First-principles data

Calculations on the reaction PH2* → PH* + H* (decomposition of an adsorbed fragment; the group's H moves to a surface Si atom that is two bonds from its site) at two neighbouring atoms of a step's edge (Si-PH2 and bare Si) on otherwise H-passivated 4H-SiC(000$\bar{1}$) surface with bilayer-high steps (2.62 nm² simulation cell) with r2SCAN+rVV10 yield a R(H-Si) in the transition-state geometry, new bond of 1.83 Å, a R(P-H) in the transition-state geometry, bond broken of 1.74 Å and a lower bound on the imaginary vibrational wavenumber of the transition state of 1138 cm-1. With r2SCAN ΔSCF on r2SCAN+rVV10 geometries, we obtain for a surface W atom (bonded to 10 W, and to F of the adsorbate; 0.3 Å above the adsorbate-free surface's top heavy atom) beside reacted hexafluorobutadiene (split into 3 × F (on W) and C4F3 (on W)) on clean W(110) (adsorption density 0.88 nm⁻²) (remark: its lab check passed, but had no case like this; other products may be lower) a W 4f7/2 core-level binding energy (CLBE, Fermi-level reference, aligned to one measured peak) of 31.84 eV, a W 4f7/2 binding energy shift relative to the substrate peak of 0.45 eV, an initial-state part of BE(W 4f7/2) − BE(substrate W 4f7/2) of 0.56 eV and a final-state component of the W 4f7/2 CLS (referenced to the substrate line) of -0.11 eV. With transition-state theory on optB88-vdW//r2SCAN+rVV10, we obtain for the reaction [C5H7O2]* + Ru(EtCp)2 → EtCp* + [C5H7O2]Ru(EtCp)* (Ru(EtCp)2 = bis(ethylcyclopentadienyl)ruthenium) at a full inhibitor layer of acetylacetone (enol) (bound by Hacac + OH* → C5H7O2* + H2O; 3.0 per nm²) on hydroxylated m-ZrO$_2$($\bar{1}$11) slab carrying 4.5 bridging OH per nm² (supercell area 1.33 nm², p$_{gas}$ = 10 Pa) (remark: not checked against measurements; from a constrained structure, not a true saddle; with estimated vibrations) a log10[k(250 °C)/s⁻¹] for the adsorbed precursor state reacting of -44.5. Calculations on a Ga atom (bonded to 4 O; 3.47 Å from the defect) at an O vacancy (charge +2; the missing O was bonded to 2 In and 1 Ga; nearest metals Ga at 1.9 Å, In at 2.4 Å, In at 2.6 Å, Ga at 3.5 Å and Ga at 3.5 Å) in amorphous InGaZnO4 (cooled at 270 K/ps) with DFT-r2SCAN (remark: not checked against measurements; a learned potential made the glass; without the cell's charged background, about 0.2 eV higher per unit of positive charge; with the core hole its sign may differ) yield an initial-state Ga 1s core-level binding energy shift relative to the Ga average in the defect-free film of 0.53 eV and a Ga 1s binding energy shift without final-state effects, relative to the same atom in the absence of the defect of 0.28 eV. With r2SCAN+rVV10, we obtain for a slab model of the orthorhombic Pbcn HfO$_2$ (110) surface (free-standing, 4 cation layers) (hkl relative to a 4.9 Å × 5.7 Å × 5.2 Å cell, unpassivated) (remark: not checked against measurements; the k-mesh can miss a band edge) an electron affinity from the bulk CBM, averaged over both surfaces of 1.68 eV. Calculations on substitutional W (WMo) in body-centered cubic Mo with DFT-r2SCAN (remark: the same calculation in PBEsol missed its lab check) yield a defect relaxation volume of 0.3 Å^3, a biaxial strain coefficient of the formation energy, (110) plane, tensile strain positive of -5 meV/% and a dE_f/dε (uniaxial stress ∥ [100], tensile ε > 0) of -2 meV/%. Calculations on a bilayer of α-In2Se3-type Ga2Se3 (fourfold side down) in AbBcA BcCaB stacking (sites lettered from the bottom, anions in capitals) with DFT (LDA) (remark: not checked against measurements; rough, as the gap is nearly or fully closed) yield a calculated bandgap of 0.07 eV. With rev-vdW-DF2//r2SCAN+rVV10, we obtain for the reaction O-H* + Ru(tmm)(CO)3 → O-Ru(CO)3(tmm·H)* (Ru(tmm)(CO)3 = tricarbonyl(trimethylenemethane)ruthenium) at a full inhibitor layer of acetylacetone (enol) (bound by Hacac + OH* → C5H7O2* + H2O; 3.6 per nm²) on amorphous Al2O3 with 7.2 OH per nm² (1.11 nm² cell) (remark: not checked against measurements; a higher saddle may lie on the way; a surface atom is drawn up, over an unknown barrier; an unconfirmed saddle; one patch of a glass that a learned potential made; the slab has a lower form) a ΔE$_{TS}$ (vs. separated reactants) of 2.10 eV, a ΔE‡ (from the adsorbed state) of 2.60 eV and a transition-state destabilization by the inhibitor (positive if raised), inhibited minus uninhibited surface at their respective best sites of 1.40 eV. With r2SCAN + SOC + Boltzmann transport with a constant mean free path, we obtain for Sc3SnC [Pm-3m] (r2SCAN structure) (remark: the same calculation in r2SCAN missed its lab check) a 1/(e·abs(mean R$_H$)) at 295 K of 1.61 ×10²² cm⁻³ and a Hall-effect mobility at 295 K per nm of carrier mean free path of 1.96 cm2/V·s. With DFT-HSE06, we obtain for an Al substitutional on Si (AlSi) in Si$_2$N$_2$O [Cmc2$_1$, no. 36] (charge +1, spin 1, about C1 symmetry, nucleus: Si with 1 O at 1.60 Å and 3 N at 1.70 to 1.77 Å, 1.77 Å from the atom with the most spin, mean of 2 alike) a local spin population from Voronoi analysis of -0.005 electrons, a net s-electron spin within the atom's projector augmented-wave sphere of -0.003 electrons, a N$_p$↑ − N$_p$↓ in the atom's PAW sphere of -0.009 electrons and a d-projected spin magnetization within the atom's PAW sphere of 0.002 electrons. With ωB97M-V//ωB97X-D3(BJ), we obtain for the gas-phase dissociative ionization e⁻ + PhSH → Ph⁺ + SH + 2 e⁻ (parent molecule: benzenethiol) (remark: not checked against measurements) a thermodynamic energy threshold E$_{thr}$ at 0 K of 11.82 eV. Calculations on the gas-phase dissociative ionization e⁻ + GaBr3(SMe2) → GaBr2(SMe2)⁺ + Br + 2 e⁻ with B2GP-PLYP-D3(BJ)//ωB97X-D3(BJ) (remark: not checked against measurements) yield a thermodynamic energy threshold E$_{thr}$ at 0 K of 10.12 eV. With DFT-r2SCAN, we obtain for off-center O on Ir's site in IrAl [Pm-3m] a relaxation volume in a 216-site supercell of -2.6 Å^3, a shortest defect–Al distance of 2.00 Å, an off-center displacement of the O defect atom of 1.17 Å and a Bader charge on the O point-defect atom of -1.66 e. Calculations on an In atom (neighbours O at 2.11, 2.21, 2.22, 2.23 and 2.30 Å; H at 1.87 Å; nearest metal Zn at 3.08 Å; 1.87 Å from the defect) at interstitial H (charge -1; as H on metal; nearest metals In at 1.9 Å, In at 1.9 Å, Zn at 2.8 Å, Zn at 2.9 Å and In at 3.1 Å) in amorphous InZnO_x (In/Zn = 5/1) with HSE06 on r2SCAN geometries (remark: such values missed their lab check, which had only other elements; a learned potential made the glass; usually not the lowest form at this charge; includes a lasting rearrangement of the glass) yield an indium-115 quadrupolar coupling C_Q of -184 MHz and an asymmetry η$_Q$ of the quadrupole coupling tensor of 0.40. With HSE06 at r2SCAN's lattice, we obtain for a complex of a C substitutional on O and a N substitutional on O (CO–NO) in bixbyite In$_2$O$_3$ [Ia$\bar{3}$, no. 206] (charge +3, C1 symmetry, local vibrational mode: the 2nd highest of 7) (remark: its lab check passed, but had no case like this) a harmonic frequency ω of 1270 cm-1. With TASK, we obtain for an N vacancy near the pseudomorphic Al$_{0.25}$Ga$_{0.75}$N/GaN(0001) interface (4.2 Å into GaN from interface 1, Ga-polarity (0001) face of GaN touching Al$_{0.25}$Ga$_{0.75}$N, 4 bonds to Ga) (remark: one site in one model; the same calculation in HSE06 missed its lab check) a thermodynamic charge transition level ε(+1/0) referenced to the GaN valence band maximum of 2.69 eV and a thermodynamic charge transition level ε(0/-1) referenced to the GaN valence band maximum of 2.72 eV. With optB88-vdW//r2SCAN+rVV10, we obtain for MoO2Cl2 adsorbed on a full inhibitor layer of (diethylamino)trimethylsilane (bound by SiMe3(NEt2) + H* → SiC3H9* + C4H11N; 2.8 per nm²) on amorphous SiO$_2$ surface bearing 4.1 OH groups per nm² (1.45 nm² periodic slab model) (remark: not checked against measurements; one patch of a glass that a learned potential made; the slab has a lower form) an adsorption energy for molecular (undissociated) adsorption, negative if favorable of -0.61 eV. Calculations on the Rb–Rb pair (neutral atoms, isolated) (spin treatment: unrestricted, state: lowest found) with scalar-relativistic MP2 (remark: unlike r2SCAN's) yield a number of excess majority-spin electrons at a distance of 0.3 Å of 0.00, a number of excess majority-spin electrons at a distance of 1 Å of 0.00, a number of excess majority-spin electrons at a distance of 1.2 Å of 2 and a number of excess majority-spin electrons at a distance of 1.3 Å of 0.00. With r2SCAN ΔSCF on r2SCAN+rVV10 geometries, we obtain for a surface N atom (bonded to 5 Ta, and to Mo of the adsorbate; 0.5 Å below the adsorbate-free surface's top heavy atom) beside reacted MoF6 (split into F5Mo (on N and Ta) and F (on Ta)) on distorted cubic TaN(100) without adsorbates (adsorption density 0.65 nm⁻²) (remark: its lab check passed, but had no case like this; the thin slab distorts; the surface is metastable, as it has a lower form; the slab is probably too thin, so it may be 0.4 eV off; other products may be lower) a N 1s core-level binding energy (CLBE, Fermi-level reference, aligned to one measured peak) of 397.94 eV, a N 1s binding energy shift relative to the substrate peak of -0.49 eV, an initial-state part of BE(N 1s) − BE(substrate N 1s) of -0.59 eV and a final-state component of the N 1s CLS (referenced to the substrate line) of 0.10 eV. With rev-vdW-DF2 on r2SCAN+rVV10 geometries, we obtain for one N2 molecule in non-crystalline HfSiO$_4$ (site of lowest insertion energy in one supercell, nearest atom of the unperturbed glass 2.97 Å from its center, tightest contact N–Hf 2.65 Å) (remark: not checked against measurements; a learned potential made the glass) a solution energy (relative to the free gas, negative if bound) of -0.28 eV. With HSE06 on r2SCAN+rVV10 geometries, we obtain for layered hexagonal (held flat) AlN with Hf on 6.25% of the cation sites and compensating vacancies on 2.08% of the cation sites (stress-free, one quasi-random Al44Hf3N48 cell) (remark: not checked against measurements) a total energy relative to the wurtzite structure of 174.6 meV per formula unit. With RPBE//rev-vdW-DF2, we obtain for adsorbed RuCl₂(CO) on Ru(0001) with preadsorbed O at 9.8 atoms/nm² (1.02 nm² surface supercell) (remark: the same calculation in rev-vdW-DF2 missed its lab check on clean surfaces; the layer rearranges into a higher form than its reference, and a lower one may exist) a formation energy relative to Ru(s), CH$_4$(g), H$_2$O(g), HCl(g) and H$_2$(g) of 2.71 eV. Calculations on the reaction Ni(dmap)* + H* → Ni* + Hdmap* on Al/Ni-terminated NiAl(110) (Hdmap: 1-dimethylamino-2-propanol, dmap: 1-dimethylamino-2-propoxide) with rev-vdW-DF2 (remark: this method missed its lab check) yield an activation energy relative to the separately adsorbed reactants of 1.66 eV. Calculations on SiF$_4$(ads) → SiF$_3$(ads) + F(ads) on tetragonal MoSi$_2$(112) (Si termination, F precoverage 14.5 nm⁻²) (periodic surface cell of 1.24 square nanometres) with optB88-vdW//rev-vdW-DF2 (remark: not checked against measurements; the surface itself rearranges; the layer rearranges into a lower form than its reference; the layer rearranges into a higher form than its reference, and a lower one may exist; an adsorbed state may be short-lived; the layer has a lower arrangement that the search missed; may include a further rebuilding of the surface) yield a reaction energy at infinite separation of the adsorbed species of 1.02 eV. With HSE06 ΔSCF on r2SCAN+rVV10 geometries, we obtain for an N atom (in C4H12N2Sn; bonded to 2 C and Sn; N-C 1.45 Å, N-Sn 2.02 Å) of reacted Sn(NMe2)4 (split into C4H12Cl2N2Sn (with Cl2 from the slab, with no bond to the surface) and 2 × C2H6N (on Si)) on Cl-covered Si(100)-p(2×1) with all dimers doubly occupied (one Cl per dimer Si) (adsorption density 0.85 nm⁻²) (remark: its lab check passed, but had no case like this; other products may be lower) a N 1s binding energy (referenced to the vacuum level of the adsorbate-free surface, calibrated to one measured line) of 403.42 eV. With LAK on r2SCAN geometries, we obtain for an O atom (bonded to 4 In; 2.86 Å from the defect) at an O vacancy holding one H (charge -1; as H on metal; the missing O was bonded to 2 In and 2 Ga; nearest metals Ga at 2.0 Å, In at 2.2 Å, In at 2.4 Å, Ga at 2.5 Å and Ga at 3.3 Å) in amorphous InGaO_x (In/Ga = 3/1) (remark: such values missed their lab check; a learned potential made the glass; it may ionize in a larger cell; metals trap two of the electrons, and in HSE06 such forms are almost never as stable as charge +1; includes a lasting rearrangement of the glass; the sign means little, as η is near 1) a NQCC C_Q for ¹⁷O of 0.86 MHz. Calculations on polar orthorhombic (Pca21) HfO2 with Zr on 50% of the cation sites, with the dopants filling adjacent cation planes in turn, normal to the polar phase's b axis (stress-free, Hf16Zr16O64 cell, uniform polarization reversal through the tetragonal structure) with DFT-PBEsol (remark: not checked against measurements) yield a transition-state energy for polarization switching, relative to the initial polar state of 59.6 meV per formula unit, an energy of the switched state relative to the initial state, with the dopant sites unchanged of 0.0 meV per formula unit and a ferroelectric polarization P$_s$ along c, half of the total reversal 2P_s of 54.3 μC/cm2. Calculations on gaseous VOBr2 (name: dibromooxovanadium) with ωB97M-V without VV10//ωB97X-D3(BJ) (remark: not checked against measurements) yield an α$_{iso}$ (static, electronic) of 11.8 Å^3. With DFT-r2SCAN, we obtain for substitutional Cd (CdNb) in Nb [Im$\bar{3}$m, no. 229] (remark: the same calculation in PBEsol missed its lab check) a defect relaxation volume of 1.9 Å^3, a biaxial strain coefficient of the formation energy, (110) plane, tensile strain positive of -10 meV/% and a dE_f/dε (uniaxial stress ∥ [100], tensile ε > 0) of -6 meV/%. With r2SCAN+rVV10, we obtain for layered hexagonal phase of AlN containing zinc at 16.7% and vanadium at 8.33% of the cation sites, constrained to stay flat (unstressed, disorder represented by a single Al$_{36}$Zn$_8$V$_4$N$_{48}$ quasirandom cell) an effective number of nearest neighbors of Al of 4.5, a mean bond length at Al sites of 1.943 Å, an effective number of nearest neighbors of Zn of 4.6, a mean bond length at Zn sites of 2.052 Å, an effective number of nearest neighbors of V of 4.2 and a mean bond length at V sites of 1.884 Å. Calculations on an N vacancy near the interface of Si$_3$N$_4$ on the polar faces of Al$_{0.25}$Ga$_{0.75}$N (3.3 Å inside Al$_{0.25}$Ga$_{0.75}$N from its N-polar (000$\bar{1}$) interface with Si$_3$N$_4$ (interface 2), bonded to 1 Al and 3 Ga) with HISS (remark: one site in one model; not converged with the cell's size; the same calculation in HSE06 missed its lab check) yield a thermodynamic charge transition level ε(+3/+1) referenced to the Al$_{0.25}$Ga$_{0.75}$N valence band maximum of 1.44 eV. With PBEsol on HSE06 geometries, we obtain for an O vacancy (charge 0; 4.2 Å into the amorphous HfO2 from the interface; nearest its centre are Hf at 2.0 Å, Hf at 2.1 Å and Hf at 2.3 Å) in a stack of HfO$_2$-covered Si(001) (remark: atoms' shifts narrowly missed their lab check; one small model of the interface) an initial-state Hf 4f XPS shift produced by the defect at a single atomic site 2.0 Å from its center of -0.05 eV, an initial-state Hf 4f XPS shift produced by the defect at a single atomic site 2.1 Å from its center of 0.21 eV, an initial-state Hf 4f XPS shift produced by the defect at a single atomic site 2.3 Å from its center of -0.25 eV, an average initial-state O 1s BE shift due to the defect for 2 atoms 2.6 Å from its center of 0.09 eV, an initial-state O 1s XPS shift produced by the defect at a single atomic site 2.7 Å from its center of 0.06 eV and an initial-state O 1s XPS shift produced by the defect at a single atomic site 2.8 Å from its center of 0.06 eV.